DFT results

compound	symmetry	case	method	remark	result
SbF⁻ formation by electron attachment to gas-phase SbOF with loss of a neutral oxygen atom	-	-	r2SCAN-D4//ωB97X-D3(BJ)	not checked against measurements	thermodynamic threshold energy at 0 K 3.50 eV
clean (100) surface of TiN	-	reaction Hacac → acac* + H* (by O-H scission, with the H going to the surface's N; Hacac = acetylacetone (enol)), at a gas pressure of 10 Pa, in a 1.16 nm² simulation cell	transition-state theory on r2SCAN+rVV10	this method missed its lab check on sticking probabilities; a structure isn't fully relaxed	Arrhenius activation energy of the surface reaction starting from the adsorbed state at 250 °C 0.83 eV; log10 of the first-order pre-exponential factor for reaction of the adsorbed species in s⁻¹ at 250 °C 14.4; lg(k/s⁻¹) for the reaction starting from the adsorbed state, 250 °C 6.4; log10 of the backward rate constant (s⁻¹) at 250 °C 10.3; log10 of the one-way (forward) rate per site in s⁻¹ at 250 °C, with no reverse reaction 4.4
SiO2/Si0.75Ge0.25(001) interface with the Si0.75Ge0.25 strained to Si	-	Si dangling bond (backed by two Si and one Ge, a centre of the Pb family) near the interface, 0.9 Å into the Si0.75Ge0.25 from interface 1, total charge 0, reaction: Si• + H2 → Si-H + H	r2SCAN meta-GGA	one path at one site in one model; the released atom ends up bonded, not free; the same calculation in HSE06 missed its lab check	initial-state energy, EIS, with the lone neutral dangling bond and H2 in the gas phase as the energy zero 0.07 eV; ETS − E(DB⁰) − E(H2, gas) 1.20 eV; reaction energy ΔEr with non-interacting reactants and non-interacting products 1.23 eV
Pca2₁ Hf0.5Zr0.5O2 with Gd on 12.5% and Nb on 12.5% of the cation sites	-	fully relaxed Hf12Zr12Gd4Nb4O64 supercell, one special quasi-random structure	DFT (PBEsol)	not checked against measurements	tr(ε∞)/3 5.48
zinc-blende Si0.5Ge0.5	-	B–H complex (B_Ge–H_i), ordered phase of the alloy, minimum-energy defect configuration at each q	DD-r2SCAN	the pair may not be bound; not checked against measurements	lowest principal elastic dipole moment at charge -2 and EF = Ev (positive sign: defect expands the lattice) -11.0 eV; P2 (principal elastic dipole components ordered P1 ≤ P2 ≤ P3, positive = expansive), q = -2, EF = E_VBM -10.1 eV; P1 in the -2 charge state for EF = Ev (elastic dipole principal values ordered P1 ≥ P2 ≥ P3, positive for dilatation of the crystal) -9.9 eV
GaInZnO4	#160	Ca dopant on an In site, ordered structure, -1 charge state, defect concentration 1×10²⁰ cm⁻³, 300 K, RTA, electron-phonon scattering neglected	r2SCAN + T-matrix and Boltzmann transport	this method missed its lab check on dopants that give free carriers; the defect's scattering is probably a little low; the real, disordered material conducts heat much less well	50% accumulation frequency of the lattice thermal conductivity 1.7 THz; mean free path below which phonons carry 50% of the heat 200 nm
aqueous cleavage of the Si-O bond of Si(CH2NH2)(OH)2-OSiH3 (a cluster model of a low-k film or a silane's monolayer) by water	-	neat H₂O, associative path, 3 added explicit H₂O	LC-ωPBE-D3(BJ)/SMD//B3LYP-D4	this method missed its lab check; the change with temperature is unreliable	base-10 logarithm of the per-bond Eyring rate (s⁻¹) in neat water at 80 °C 4.7; base-10 logarithm of the per-bond Eyring rate (s⁻¹) in neat water at 160 °C 6.1
bare Ru(0001) versus amorphous TiO2 with 4.1 OH per nm²	-	initial uptake of bis(cyclopentadienyl)ruthenium with no inhibitor, precursor at 10 Pa	transition-state theory on optB88-vdW//r2SCAN+rVV10 (no better than guessing on published processes)	r2SCAN+rVV10 missed its lab check on sticking probabilities; first steps on ideal surfaces, not a film's selectivity; one patch of a glass that a learned potential made; the limits are for a further step that takes 1 s or no time; this approach missed its lab check on selectivity; uptake on Ru(0001) may be too high	lower bound on log10 of the ratio of uptake rates, Ru(0001) to TiO2, at 150 °C 0.0; upper bound for the uptake rate on Ru(0001) relative to that on TiO2, as log10, at 150 °C 9.2
zinc-blende GaAs	#216	vanadium dopant on a Ga site, spin magnetic moments of 2 and 3 μB in charge states 0 and -1, respectively	DD-r2SCAN	such values missed their lab check	reorganisation energy λ for q = 0, starting at the q = -1 equilibrium geometry 0.17 eV; Huang–Rhys factor S for relaxation in charge state 0 from the geometry of charge state -1 12; effective harmonic phonon energy of the q = 0 potential energy curve in the 0/-1 configuration coordinate diagram 14 meV; reorganisation energy λ for q = -1, starting at the q = 0 equilibrium geometry 0.16 eV; Huang–Rhys factor S for relaxation in charge state -1 from the geometry of charge state 0 11; effective harmonic phonon energy of the q = -1 potential energy curve in the 0/-1 configuration coordinate diagram 13 meV
La-doped HfO2/SiO2 gate stack on Si(001)	-	O atom (bonded to 2 Si at 1.66 Å and 1 La at 2.98 Å; 2.8 Å into the amorphous SiO2 from the Si/SiO2 interface at the channel's upper face) in a stack	PBEsol ΔSCF on HSE06 geometries	atoms' shifts narrowly missed their lab check; one small model of the interface	O 1s binding energy minus its mean inside the amorphous SiO2 on the top side of the channel 0.39 eV; initial-state part of ΔEB(O 1s) w.r.t. the mean EB of interior sites in the amorphous SiO2 atop the channel 0.62 eV; screening term in ΔEB(O 1s), with zero at the interior mean of the a-SiO2 film on the top surface of the channel -0.23 eV
isolated neutral Kr–Ba atom pair	-	lowest-energy state found, zero impact parameter, as a function of c.m. collision energy	scalar-relativistic PBE0	not checked against measurements	closest-approach distance at 1 eV 2.696 Å; closest-approach distance at 3 eV 2.355 Å; closest-approach distance at 10 eV 1.987 Å; closest-approach distance at 30 eV 1.646 Å; closest-approach distance at 100 eV 1.276 Å; closest-approach distance at 300 eV 0.964 Å
substrate-free Hf0.5Zr0.5O2 film 12 cation layers thick, cut parallel to the (100) plane of the antipolar Pbca crystal	-	indices based on a 10.0 × 5.2 × 5.1 Å unit cell, layered Hf/Zr ordering, bare surfaces	one-shot HSE06 on r2SCAN+rVV10 orbitals and geometries	not checked against measurements; the k-mesh can miss a band edge	average bulk-based EA of the two surfaces 2.84 eV
Al2O3 on cation-terminated In0.5Ga0.5As(001)	-	O atom (bonded to 1 Al at 1.77 Å and 1 Ga at 1.80 Å with an angle of 116°; 1.8 Å from the defect's centre; 0.1 Å into the amorphous Al2O3 from the interface) at a Ga dangling bond (backed by two As and one O) (charge +1; 0.9 Å into the In0.5Ga0.5As from the interface) in a stack	HSE06 hybrid DFT	one small model of the interface; the alloy is an ordered stand-in	q_O (IAO, ground state) -0.84 e
gaseous Ta(OEt)2	-	name: diethoxotantalum	ωB97X-D3(BJ)	a ground state's spin is unsure	zero-point vibrational energy (ZPVE) 3.849 eV
Al4NiLu	#63	r2SCAN-relaxed structure, a < c < b	r2SCAN+SOC + Boltzmann transport with a constant mean free path	the same calculation in r2SCAN missed its lab check; so anisotropic that a polycrystal's value can lie far from the mean	ordinary RH (B ∥ a, B → 0, 295 K) 2.75 ×10⁻¹⁰ m³/C; ordinary low-field Hall coefficient RH for B ∥ b at 295 K (negative for electrons) 1.95 ×10⁻¹⁰ m³/C; RH (ordinary, B → 0, B ∥ c, T = 295 K, negative if electron-like) 2.00 ×10⁻¹⁰ m³/C; orientation-averaged normal Hall coefficient at 295 K (low field, negative for n-type conduction) 2.23 ×10⁻¹⁰ m³/C
Ce-doped monoclinic (P21/c) HfO2 with 6.25% of the cation sites substituted, the dopants filling adjacent cation planes in turn, normal to the polar phase's c axis	-	Hf30Ce2O64 cell at its equilibrium lattice parameters	DFT-LDA	not checked against measurements	energy relative to the polar orthorhombic Pca2_1 phase -31.4 meV per formula unit
lone yttrium adatom on suspended monolayer 1H-MoS2 with one Mo vacancy and its entire first S coordination shell of six atoms also vacant	-	-	RPBE on r2SCAN+rVV10 geometries	the same calculation in r2SCAN+rVV10 missed its lab check; the empty opening is metastable	adsorption energy at the most stable site, relative to the isolated atom (positive = bound) 7.17 eV; saddle-point energy for passing through, measured from the free-atom limit -6.43 eV; relative energy of the deepest site (zero: adatom on pristine sheet) -5.37 eV; saddle-point energy for permeation through the sheet, relative to an adatom on the pristine sheet -4.63 eV
clean Co(0001)	-	surface Co atom (bonded to 9 Co, and to Mo of the adsorbate; 0.1 Å below the adsorbate-free surface's top heavy atom) beside the adsorbed product of the step MoO2Cl2 → MoOCl2* + O*, surface coverage 1.19 nm⁻²	RPBE ΔSCF on r2SCAN+rVV10 geometries	its lab check passed, but had no case like this; the product may have lower forms; about the mean of a spin-split line	EB(Co 2p3/2) − EB(substrate Co 2p3/2) 0.33 eV
amorphous In-Ga-Zn oxide (In:Ga:Zn = 2:1:3)	-	O atom (bonded to 1 In and 3 Zn at 2.00 to 2.14 Å), defect-free, quenched sample 2	HSE06 on r2SCAN geometries	such values missed their lab check; a learned potential made the glass; the sign means little, as η is near 1	electric quadrupole coupling constant C_Q of the O-17 nucleus 1.79 MHz
hydrogenated amorphous silicon nitride (a-SiN:H, 20 at.% H, Si44N62H26 supercell)	-	reaction Si-N + H2 → Si-H + H-N of one molecule with one Si-N bond, unreacted molecule adjacent to a 1.88 Å bond picked for a low-energy TS, target Si 4-fold coordinated by N, leaving N 3-fold by Si at 119° and 129° to the bond	r2SCAN+rVV10	the glass is a bond-switching model	net charge on the attacked Si by Bader partitioning 3.06 e; Bader charge q(N) of the leaving atom -2.29 e; Bader charge on the attacking H atom of the molecule -0.04 e; net Bader charge on the transferring H 0.01 e
the gas-phase reaction Hf(vinyl)4 → HfH(vinyl)3 + C2H2	-	-	transition-state theory on ωB97M(2)//ωB97M-V	not checked against measurements; the saddle lies below the separated products	log10 k_uni (s⁻¹) in the high-pressure limit at 200 °C -5.9; log10 k_uni (s⁻¹) in the high-pressure limit at 300 °C -2.6; log10 k_uni (s⁻¹) in the high-pressure limit at 400 °C -0.2
the aqueous cleavage of the In-O bond of [In(OH)3-OSi(OH)3]⁻ (a cluster model of a silicate of In) by H3PO4	-	3 further explicit waters, etchant at 1 mol/L, a path on which the metal first binds the new group	ωB97M-V/SMD//B3LYP-D4	this method missed its lab check; includes the metal's uptake of water; the metal may hold too few waters; forms with a further bridge, which can be much lower, were left out	free energy of the pre-reaction complex with respect to the isolated reactants at 25 °C -52.3 kJ/mol; G_rel of the 1st intermediate (intact bond, new metal-bound group other than H2O, T = 25 °C, referenced to separated reactants) -70.4 kJ/mol; ΔG(separated reactants → TS2) at 25 °C (H transfer) -51.0 kJ/mol; relative free energy of the bond-intact second intermediate bearing a new non-aqua ligand on the metal (25 °C, sum of isolated reactants set to zero) -56.1 kJ/mol; Gibbs free energy change from the isolated reactants to transition state 3 (indium–oxygen bond scission) at 25 °C -33.0 kJ/mol; Gibbs energy ΔG of the post-reactive complex relative to the reactants at infinite separation (25 °C) -43.9 kJ/mol
amorphous mixed oxide of indium, gallium and zinc in the atomic proportions 2:1:2	-	Ga atom (bonded to 4 O; 3.28 Å from the defect) at an O vacancy holding one H (charge +1; as H on metal; the missing O was bonded to 3 In and 1 Zn; nearest metals Zn at 1.8 Å, In at 2.2 Å, In at 2.4 Å, In at 2.6 Å and In at 3.2 Å)	r2SCAN meta-GGA	not checked against measurements; a learned potential made the glass; without the cell's charged background, about 0.2 eV higher per unit of positive charge; with the core hole its sign may differ	initial-state gallium 1s core-electron binding energy minus its mean value in the film without defects -0.21 eV; Ga 1s binding energy shift without final-state effects, relative to the same atom in the absence of the defect -0.21 eV
reaction of adsorbed cyclo[CCCH2CH2CCCH2CH] with adsorbed O to adsorbed cyclo[CCCH2CH2CCCHCH] and OH on Ru(0001)	-	-	rev-vdW-DF2	this method missed its lab check	activation energy relative to the separately adsorbed reactants 1.60 eV
gaseous WH2(HCOO)Cp	-	-	PW6B95-D3(BJ)//ωB97X-D3(BJ)	-	relative energy of the triplet state (singlet taken as zero) 29.5 kJ/mol
IrO2	#136	rutile-type structure, in tension along [100], other stresses relaxed	r2SCAN meta-GGA	run without spin, though a magnetic state lies lower at the highest stress	ε_trans along [010] at ε_axial = +15% -11.4 %; ε_trans along [010] at ε_axial = +17.5% -13.0 %; ε_trans along [010] at ε_axial = +20% -14.4 %; ε_trans along [010] at ε_axial = +22.5% -15.7 %; ε_trans along [010] at ε_axial = +25% -16.8 %; ε_trans along [010] at ε_axial = +27.5% -18.0 %
amorphous SiO2 with 4.1 OH per nm²	-	reaction O-H* + SiH(NMe2)3 → O-Si(NMe2)3* + H2 (first ligand exchange), 1.45 nm² cell	RPBE//r2SCAN+rVV10	r2SCAN+rVV10 missed its lab check on barriers; includes a rearrangement after desorption; one patch of a glass that a learned potential made	overall barrier Eb (biggest climb from any state to a downstream state, up to and including desorption) 1.98 eV
B1-phase Al0.67Sc0.33N with Lu occupying 16.7% of cation sites	-	fully relaxed Al24Sc16Lu8N48 supercell, one special quasi-random structure	HSE06 on r2SCAN+rVV10 geometries	not checked against measurements	E_VBM − E_VBM(wurtzite), aligned at the anions 1.07 eV; LUMO level relative to the wurtzite phase's LUMO, aligned at the anions -1.26 eV
thermal ALD of RuSi on Ru/Si-terminated CsCl-type RuSi(110) from RuCp2, then SiCl4, then H2	-	doses: 10 Pa for 2 s then 100 Pa for 10 s then 100 Pa for 10 s, with 5 s purges	a mean-field microkinetic model on optB88-vdW//rev-vdW-DF2 (worse than guessing on published processes)	this model missed its lab check; growth from the precursor alone may be false; the model has no sink for the precursor's carbon, so any that stays limits growth	minimum temperature of the ALD window, scanned from 50 to 400 °C 375 °C
interstitial C at the coincidence interface of NiAl(110) with Ta-terminated WC-type TaN(0001)	-	most stable interstitial configuration, interfacial area of 1.51 nm² per solute, 13:20 surface-cell matching, rotated 16.1°, strains of 1.5% and -0.6% applied to TaN	r2SCAN meta-GGA	not checked against measurements; an idealized interface, with no sites tried inside the TaN	segregation energy, E_seg, with the solute at an interstitial site in bulk NiAl as reference (negative for attraction) -3.01 eV
aqueous-phase conversion of [Pd(OH)3(H2O)]⁻ to [Pd(OH)4]²⁻ with release of H⁺	-	-	ωB97M-V/SMD//B3LYP-D4 with no outer waters and a literature proton hydration energy	this method missed its lab check; the method's mean absolute error on like measurements is 4.1 log units	−log Ka at 25 °C 12.6; ΔG°_rxn(25 °C) 71.8 kJ/mol
a-SiC:H with 42 at.% H (modeled as Si40C44H60)	-	one Xe atom, bottleneck site of one supercell, within a ring formed by 14 Si and 11 C atoms, centred 1.14 Å from the closest atom of the undistorted network, shortest contact Xe···H = 2.35 Å	transition-state theory on r2SCAN+rVV10	not checked against measurements; the glass is a bond-switching model; uncertain by an order of magnitude or more; a real film may be far more permeable	common logarithm of that cell's permeation coefficient in mol/(m s Pa) for a dilute gas at 25 °C -89.8; common logarithm of that cell's permeation coefficient in mol/(m s Pa) for a dilute gas at 200 °C -62.0; common logarithm of that cell's permeation coefficient in mol/(m s Pa) for a dilute gas at 400 °C -47.9